Computed values

C₁₇H₁₅BrO₂ (space group P2₁) by DFT-HSE06 → calculated min. direct gap 2.72 eV, calculated band gap with SOC 2.72 eV
Ho₅Ir₄Si₁₀ (space group P4/mbm) by DFT-r2SCAN → 5d-projected electron count per Ho site in the occupied bands 2.3, centre of gravity of the occupied Ho 5d states with respect to the Fermi energy -3.10 eV, 5d-projected electron count per Ir site in the occupied bands 8.1, centre of gravity of the occupied Ir 5d states with respect to the Fermi energy -3.63 eV, 3p-projected electron count per Si site in the occupied bands 2.8, centre of gravity of the occupied Si 3p states with respect to the Fermi energy -3.58 eV
Ta6Nb5Au (space group Immm) by DFT-r2SCAN → imaginary part of the interband dielectric function at 0.5 eV 141, imaginary part of the interband dielectric function at 0.75 eV 82, imaginary part of the interband dielectric function at 1 eV 57, imaginary part of the interband dielectric function at 1.25 eV 46, imaginary part of the interband dielectric function at 1.5 eV 34, imaginary part of the interband dielectric function at 2 eV 21
Ag₇FeF₁₂ (space group R3̄) by r2SCAN+U → average volume of silver atoms by Bader partitioning 17.4 Å³, average volume of iron atoms by Bader partitioning 7.3 Å³, average volume of fluorine atoms by Bader partitioning 13.4 Å³
TiPtSi (space group Pnma) by DFT-r2SCAN → 3d-projected electron count per Ti site in the occupied bands 2.9, centre of gravity of the occupied Ti 3d states with respect to the Fermi energy -1.98 eV, 5d-projected electron count per Pt site in the occupied bands 8.9, centre of gravity of the occupied Pt 5d states with respect to the Fermi energy -4.73 eV, 3p-projected electron count per Si site in the occupied bands 3.1, centre of gravity of the occupied Si 3p states with respect to the Fermi energy -4.28 eV
La₅Ir₁₉P₁₂ (space group P6̄2m) by DFT-r2SCAN → density of states at the Fermi energy including spin-orbit interaction 0.41 per eV per atom, cohesion energy calculated with SO coupling 5.86 eV atom⁻¹
Cs2U2TiS6 (space group C2/m) by r2SCAN+rVV10 → Fermi-level DOS projected onto U 6d orbitals (per eV per U atom) 0.13, Fermi-level DOS projected onto U 5f orbitals (per eV per U atom) 0.69, Fermi-level DOS projected onto Ti 3d orbitals (per eV per Ti atom) 1.23, Fermi-level DOS projected onto S 3p orbitals (per eV per S atom) 0.046
Ba3V2Se8 (space group R-3m) by r2SCAN+rVV10 → effective mass of holes in the a–b plane 0.34 m0
Ag₂CuBr₃ (space group P3m1) by r2SCAN+rVV10 → energy above the convex hull 79 meV atom⁻¹, cohesion energy 2.82 eV atom⁻¹, crystal density 5.42 g/cm³
CaWSbO6 (space group C2/c) by r2SCAN+U shifted to the HSE06 gap → n(589 nm) at 8° from c 2.00, principal refractive index at 589 nm (axis close to the bc-plane normal) 2.22, n (E ∥ b, λ = 589 nm) 2.85
ScTaB₄ (space group P6/mmm) by DFT-r2SCAN → N(E_F) 0.13 per eV per atom
Na₂HgAuBr₆ (space group P1) by DFT-HSE06 → calculated electronic band gap 1.24 eV